[WC] tetragonal AgCl6CsInK (#129) (remark: doubtful): hole effective mass m_h* harmonically averaged over directions = 0.651 m₀
[rSCAN] SnGeSe4 (Cmmm) (remark: doubtful: it includes the strain energy of another functional's geometry): formation energy per atom = -0.06 eV atom⁻¹